{"formula": "4H-SiC", "sg": "P63mc", "case": "Ni on C's site, 4H polytype, quasi-cubic (k) C site, neutral, 1e20 defects/cm³, 300 K, relaxation-time approximation", "xc": "HSE06 (partly with r2SCAN force constants) + T-matrix and Boltzmann transport", "remark": "the same calculation in r2SCAN missed its lab check; from a small supercell, whose images affect the defect strongly", "frequency below which phonons carry 50% of the heat [THz]": 2.4, "phonon mean free path (MFP) at which cumulative κ reaches 50% of the total [nm]": 910}
{"formula": "c-indium sesquioxide", "case": "Sn_In, S6-symmetric In site, charge +1, no free-carrier scattering, 1e20 defects/cm³, 300 K, relaxation-time approximation", "xc": "HSE06 (partly with r2SCAN force constants) + T-matrix and Boltzmann transport", "remark": "the same calculation in r2SCAN missed its lab check on dopants that give free carriers; the defect's scattering is probably a little low", "frequency below which phonons carry 50% of the heat [THz]": 1.6, "phonon mean free path (MFP) at which cumulative κ reaches 50% of the total [nm]": 130}